Computed values

At the r²SCAN level, rhombohedral CaPt₆Al₁₂ (R3̄m, No. 166) shows a ΔHf of -0.87 eV atom⁻¹.
At the r²SCAN level, Dy2ReO5 (I4/m) shows a ΔHf of -3.10 eV atom⁻¹.
At the r2SCAN+U level, monoclinic RbK₂CrF₈ (P2/m, No. 10) shows a ΔHf of -2.73 eV atom⁻¹.
At the r²SCAN level, Pd3SbO8 (R-3m) shows a ΔHf of -0.65 eV atom⁻¹.
At the r2SCAN+rVV10 level, triclinic C₁₀H₁₀N₄ (P1̄, No. 2) shows a ΔHf of 0.00 eV atom⁻¹.
At the r²SCAN level, CaCo6As4 (P-6m2) shows a ΔHf of -0.29 eV atom⁻¹.
At the r²SCAN level, triclinic Zr₆RhN (P1̄, No. 2) shows a ΔHf of -0.68 eV atom⁻¹.
According to r2SCAN+U, FeCr(PO4)2 (R3) has a ΔHf of -2.29 eV atom⁻¹.